Computed values

* orthorhombic nickel germanide(1 0 0), 8.0 Å slab: PET-OMat-S (machine-learned potential) γ$_{surf}$ 1.6 J/m^2
* NiCu$_{5}$ intermetallic (P2/m), (0 0 1)-oriented surface, 12.5 Å slab: DFT (PBE) γ$_{surf}$ 1.3 J/m^2